First-principles data

We ran BEEF-vdW on Sr2Ni4SiGe (P21/m) and found that its mean density of states in a window of roughly ±0.4 eV centred on EF is 0.498 states/eV per atom. We ran DFT (PBEsol) on a 2D sheet of ordered Hf0.5Ti0.5S2 and found that its calculated largest energy gap near the Fermi level is 0.309 eV and its calculated energy separation between the highest filled and lowest empty states is 0.309 eV. When Y5SiSe4(100) (I4/m) (18.1 Å thick film) is calculated with DFT (PBEsol), the mean density of states in a window of roughly ±0.2 eV centred on EF is 0.392 states/eV per atom. We ran DFT (r2SCAN) on substitutional silicon on the antimony site (8-fold site) in CaZn2Sb2 (Amm2) (substitution level 1/12) and found that its energy of substitution is 1.06 eV.